DFT results

- monoclinic HfO2(-111) fluorinated to 18.3 F atoms/nm², F atom (in a molecule with no bond to the surface; bonded to Cl; F-Cl 1.60 Å) of intact adsorbed ClF3, at a coverage of 0.76/nm²: r²SCAN ΔSCF on r²SCAN+rVV10 geometries (remark: not checked against measurements; the surface is metastable, as it has a lower form; partly dissociated, with a bond stretched by over 18%; a bond of the surface opens) initial-state part of the F 1s shift (relative to F bonded to Cl in gaseous ClF3, 1.61 Å from its heavy neighbour) 1.49 eV